Computed values

formula	space group	method	mass that the first step gives off as S [%]
RbCuS	P42/m	r2SCAN	5.9
Sc₅LiS₈	P-1	r2SCAN	4.6
Th₂AcPS₄	Pna2₁	r2SCAN+rVV10	1.9
Cu2HfTeS2	C2/m	r2SCAN	4.3